Simulation summary

## Pca21 ZrO2(100) on Pnma NiSi(001)
r2SCAN+rVV10 results
remark: an idealized interface; this method failed its lab check
inverse interface capacitance with relaxed ions: 0.4 m²/F
added equivalent oxide thickness with relaxed ions: 0.2 Å

## P21 HfZrO4(102) on P63/mmc Ti(0001), which rearranged
r2SCAN+rVV10 results
remark: an idealized interface; this method failed its lab check
inverse interface capacitance with relaxed ions: -1.0 m²/F
added equivalent oxide thickness with relaxed ions: -0.4 Å

## rhombohedral alumina (0001) on tungsten mononitride (0001)
r2SCAN+rVV10 results
remark: an idealized interface; this method failed its lab check
inverse interface capacitance with relaxed ions: -2.7 m²/F
added equivalent oxide thickness with relaxed ions: -0.9 Å

## Cmc21 Si2N2O(010) on phosphorene, which rearranged
r2SCAN+rVV10 results
remark: an idealized interface; this method failed its lab check
inverse interface capacitance with relaxed ions: -1.5 m²/F
added equivalent oxide thickness with relaxed ions: -0.5 Å

## lanthanum oxychloride (001) on 1L-InSe
r2SCAN+rVV10 results
remark: an idealized interface; this method failed its lab check
inverse interface capacitance with relaxed ions: 11.7 m²/F
added equivalent oxide thickness with relaxed ions: 4.1 Å

## ScAlN2 (110) on palladium (110)
r2SCAN+rVV10 results
remark: an idealized interface; this method failed its lab check
inverse interface capacitance with relaxed ions: -0.6 m²/F
added equivalent oxide thickness with relaxed ions: -0.2 Å

## cubic lanthanum aluminate (110) (distorted by relaxation) on platinum (110)
r2SCAN+rVV10 results
remark: an idealized interface; this method failed its lab check
inverse interface capacitance with relaxed ions: 0.1 m²/F
added equivalent oxide thickness with relaxed ions: 0.0 Å

## barium zirconate (100) (distorted by relaxation) on iridium (100)
r2SCAN+rVV10 results
remark: it rests on a soft mode; an idealized interface; this method failed its lab check
inverse interface capacitance with relaxed ions: 0.8 m²/F
added equivalent oxide thickness with relaxed ions: 0.3 Å

## Zr3GeO8 (101) on tungsten carbide (11-20)
r2SCAN+rVV10 results
remark: an idealized interface; this method failed its lab check
inverse interface capacitance with relaxed ions: 0.3 m²/F
added equivalent oxide thickness with relaxed ions: 0.1 Å

## strontium hafnate (010) on iron (100)
r2SCAN+rVV10 results
remark: an idealized interface; this method failed its lab check
inverse interface capacitance with relaxed ions: -1.4 m²/F
added equivalent oxide thickness with relaxed ions: -0.5 Å

## P41212 SiO2(001) on Pm-3m RuAl(110)
r2SCAN+rVV10 results
remark: an idealized interface; this method failed its lab check
inverse interface capacitance with relaxed ions: -1.8 m²/F
added equivalent oxide thickness with relaxed ions: -0.6 Å

## cubic carbon (110) on iridium oxide (100), which rearranged
r2SCAN+rVV10 results
remark: an idealized interface; this method failed its lab check
inverse interface capacitance with relaxed ions: -1.1 m²/F
added equivalent oxide thickness with relaxed ions: -0.4 Å

## trigonal silica (10-10) on platinum (111)
r2SCAN+rVV10 results
remark: an idealized interface; this method failed its lab check
inverse interface capacitance with relaxed ions: -2.5 m²/F
added equivalent oxide thickness with relaxed ions: -0.9 Å

## t-ZrO2 (001) (distorted by relaxation) on cubic tantalum nitride (100)
r2SCAN+rVV10 results
remark: an idealized interface; this method failed its lab check
inverse interface capacitance with relaxed ions: 0.1 m²/F
added equivalent oxide thickness with relaxed ions: 0.1 Å

## P42/nmc ZrO2(101) on Fm-3m Pd(111)
r2SCAN+rVV10 results
remark: it rests on a soft mode; an idealized interface; this method failed its lab check
inverse interface capacitance with relaxed ions: 0.7 m²/F
added equivalent oxide thickness with relaxed ions: 0.2 Å

## calcium fluoride (110) on body-centered cubic tungsten (110)
r2SCAN+rVV10 results
remark: an idealized interface; this method failed its lab check
inverse interface capacitance with relaxed ions: -1.2 m²/F
added equivalent oxide thickness with relaxed ions: -0.4 Å

## hafnium oxide (011) (Pbca) on silver (111)
r2SCAN+rVV10 results
remark: an idealized interface; this method failed its lab check
inverse interface capacitance with relaxed ions: 0.7 m²/F
added equivalent oxide thickness with relaxed ions: 0.2 Å

## lanthanum disilicate (001) on platinum (100)
r2SCAN+rVV10 results
remark: an idealized interface; this method failed its lab check
inverse interface capacitance with relaxed ions: 2.4 m²/F
added equivalent oxide thickness with relaxed ions: 0.8 Å

## cubic hafnium oxide (110) on nickel (110)
r2SCAN+rVV10 results
remark: it rests on a soft mode; an idealized interface; this method failed its lab check
inverse interface capacitance with relaxed ions: 1.3 m²/F
added equivalent oxide thickness with relaxed ions: 0.4 Å

## lanthanum oxyfluoride (100) on 1L-WSe2
r2SCAN+rVV10 results
remark: an idealized interface; this method failed its lab check
inverse interface capacitance with relaxed ions: 6.9 m²/F
added equivalent oxide thickness with relaxed ions: 2.4 Å

## hafnium oxide (011) (Pbca) on dimolybdenum nitride (101), which rearranged
r2SCAN+rVV10 results
remark: an idealized interface; this method failed its lab check
inverse interface capacitance with relaxed ions: 0.3 m²/F
added equivalent oxide thickness with relaxed ions: 0.1 Å

## rhombohedral lanthanum aluminate (10-14) (distorted by relaxation) on nickel disilicide (110)
r2SCAN+rVV10 results
remark: an idealized interface; this method failed its lab check
inverse interface capacitance with relaxed ions: 0.7 m²/F
added equivalent oxide thickness with relaxed ions: 0.3 Å

## hexagonal silicon nitride (10-10) on titanium (0001), which rearranged
r2SCAN+rVV10 results
remark: an idealized interface; this method failed its lab check
inverse interface capacitance with relaxed ions: -1.1 m²/F
added equivalent oxide thickness with relaxed ions: -0.4 Å

## Pnma SrHfO3(010) on Fm-3m Cu(100)
r2SCAN+rVV10 results
remark: an idealized interface; this method failed its lab check
inverse interface capacitance with relaxed ions: 0.3 m²/F
added equivalent oxide thickness with relaxed ions: 0.1 Å

## barium fluoride (111) on dimolybdenum nitride (100)
r2SCAN+rVV10 results
remark: an idealized interface; this method failed its lab check
inverse interface capacitance with relaxed ions: 0.1 m²/F
added equivalent oxide thickness with relaxed ions: 0.0 Å

## trigonal lanthanum oxide (0001) on 1L-WSe2
r2SCAN+rVV10 results
remark: an idealized interface; this method failed its lab check
inverse interface capacitance with relaxed ions: 5.0 m²/F
added equivalent oxide thickness with relaxed ions: 1.7 Å

## lanthanum oxyfluoride (001) on gold (100)
r2SCAN+rVV10 results
remark: an idealized interface; this method failed its lab check
inverse interface capacitance with relaxed ions: 1.0 m²/F
added equivalent oxide thickness with relaxed ions: 0.4 Å